{"formula": "amorphous SiO2 surface with an OH density of 4.1 nm⁻²", "case": "reaction BuPO3H2 → O2P(OH)Bu* + H* (by O-H scission, opening one of the surface's Si-O bonds; BuPO3H2 = butylphosphonic acid), 1.45 nm² cell, gas at 10 Pa", "xc": "transition-state theory on r2SCAN+rVV10", "remark": "this method missed its lab check on sticking probabilities; an unconfirmed saddle; one patch of a glass that a learned potential made; the slab has a lower form; with estimated vibrations", "log10 of the prefactor of the reaction from the adsorbed state in s⁻¹ at 250 °C": 12.1, "log10 of the first-order rate constant for reaction of the adsorbed species, in s⁻¹, at 250 °C": 7.6}